DFT results

formula & symmetry & system & method & remark & result \\
\hline
CaLaIr4As4 & P4/mmm & +4.5% biaxial strain in the (001) plane & PBEsol & - & energy difference ΔE with respect to the unstrained lattice 43.73 meV/atom; mean in-plane stress σ_∥ (positive = tensile) 7.156 GPa \\
Zr3TiO8 & P-43m, No. 215 & (001) biaxial strain, ε = +1.2% & r2SCAN & - & energy difference ΔE with respect to the unstrained lattice 3.893 meV/atom; mean in-plane stress σ_∥ (positive = tensile) 4.966 GPa \\
Nb & Im-3m & -2% uniaxial strain along [001] & SevenNet-l3i5 (machine-learned potential) & - & energy difference ΔE with respect to the unstrained lattice 2.577 meV/atom; tension-positive uniaxial stress -2.239 GPa \\
Sc4CSeS2 & P-1, No. 2 & (001) biaxial strain, ε = -1.2% & PET-OMat-S (machine-learned potential) & - & energy difference ΔE with respect to the unstrained lattice 3.047 meV/atom; mean in-plane stress σ_∥ (positive = tensile) -2.427 GPa \\
Mn2Ge & P6_3/mmc, No. 194 & -3% [0001] uniaxial strain & mBEEF & doubtful & energy difference ΔE with respect to the unstrained lattice 8.850 meV/atom; tension-positive uniaxial stress -4.529 GPa \\
delafossite silver aluminum oxide & R-3m, No. 166 & -2.4% [1-100] uniaxial strain & LDA & - & energy difference ΔE with respect to the unstrained lattice 5.877 meV/atom; tension-positive uniaxial stress -7.469 GPa \\
MoGa2 & P6_222, No. 180 & biaxially strained by +1.5% in the (0001) plane, cell otherwise fixed & PET-OMat-S (machine-learned potential) & - & energy difference ΔE with respect to the unstrained lattice 7.149 meV/atom; mean in-plane stress σ_∥ (positive = tensile) 4.108 GPa \\
Ti2NbMn3 & P4/mmm, No. 123 & -0.75% [001] uniaxial strain & r2SCAN & - & energy difference ΔE with respect to the unstrained lattice 0.800 meV/atom; tension-positive uniaxial stress -2.398 GPa \\
NiCuAl4 & P3m1, No. 156 & (10-10) biaxial strain, ε = -3% & PBEsol & doubtful & energy difference ΔE with respect to the unstrained lattice 16.73 meV/atom \\
tantalum arsenide & I4_1md, No. 109 & strained +5.4% in shear between [110] and [001] & LDA & - & energy difference ΔE with respect to the unstrained lattice 14.34 meV/atom; shear stress component 5.329 GPa \\
scandium dioxide & C2/m, No. 12 & biaxially strained by +2.4% in the (001) plane, cell otherwise fixed & r2SCAN & doubtful: two programs disagree under PBEsol & energy difference ΔE with respect to the unstrained lattice 16.02 meV/atom \\
NaCl-type tin(II) telluride & - & -0.8% [001] uniaxial strain & AM05 & - & energy difference ΔE with respect to the unstrained lattice 0.821 meV/atom; tension-positive uniaxial stress -1.084 GPa \\